When LiBiTeO6 (space group Imma) is calculated with PBEsol, the hole effective mass mh* harmonically averaged over directions is 2.655 m_0.
When ordered Sn0.125Si0.375Ge0.5 (space group Amm2) is calculated with PBE, the volume is 23.8 Å3/atom.
We ran PBEsol on Hf2N4WZr (space group Cmmm) and found that its formation energy per atom is -1.44 eV/atom.
When AsFPb2 (space group Pmmn) is calculated with LDA (remark: doubtful: it includes the strain energy of another functional's geometry), the formation energy per atom is -0.81 eV/atom.
We ran PBEsol on ordered Sn0.25Ge0.75O2 (space group C2/m) and found that its calculated energy gap is 0.67 eV.
We ran SCAN on hexagonal BN (+1.6% uniaxial strain along [11-20]) and found that its calculated energy gap is 3.94 eV. In experiments on unstrained BN (h-BN, P63/mmc), the band gap is 5.9 eV (approximate).
We ran LDA on PTe3Y4 (space group Pm-3m) and found that its volume is 25.9 Å3/atom.
We ran LDA on AlIn3PSb3 (space group R3m) and found that its θD from the mean sound velocity is 237.8 K.